Computed values

- Rb3Li3Zn2CdS6 [F222]: DFT-r2SCAN electron band mass 0.28 m₀
- BiSbSeTe2 [R3m], 2D sheet, 2 layers: PBEsol+D3(BJ) electron band mass 0.09 m₀